compound  space group  method  remark  alloy formation enthalpy from the P-43m parent compounds Ca4SiBr4 and Ca4SiI4 [meV per atom]
Ca4SiI3Br  P-43m  PET-OMAD-S (machine-learned potential)  doubtful: the cell and its end members may not have kept one structure  -6.907
Ca4SiI2Br2  P-42m  DFT (LDA)  doubtful: the cell and its end members may not have kept one structure  -1.108